First-principles data

Crystal	Symmetry	Method	Remark	Result
ordered CuGaSe0.5S1.5	C2	r2SCAN + spin-orbit coupling	The undoped crystal's own electrons and holes change the coefficient by 10 μV/K or more up to 10¹⁸ per cm³ at 900 K, and the second set's often at heavier doping and lower temperature too. Those values hang on the gap, and on giving electrons and holes the same relaxation time. r2SCAN usually makes a gap too narrow. HSE06 gives these bands a gap of 1.93 eV	intrinsic S at T = 600 K (DOS scattering model) -895 μV/K; intrinsic S at T = 900 K (DOS scattering model) -588 μV/K
PtS2	R-3m	HSE06 + spin-orbit coupling	-	intrinsic S at T = 900 K (DOS scattering model) -699 μV/K
ordered CuAlTe0.5S1.5	C2	r2SCAN + spin-orbit coupling	-	intrinsic S at T = 900 K (DOS scattering model) -884 μV/K
Bi4Se3S3	Pmc21	r2SCAN + spin-orbit coupling	The undoped crystal's own electrons and holes change the coefficient by 10 μV/K or more up to 10¹⁹ per cm³ at 900 K, and the second set's often at heavier doping and lower temperature too. Those values hang on the gap, and on giving electrons and holes the same relaxation time. r2SCAN usually makes a gap too narrow. HSE06 gives these bands a gap of 1.11 eV	intrinsic S at T = 600 K (DOS scattering model) -415 μV/K; intrinsic S at T = 900 K (DOS scattering model) -357 μV/K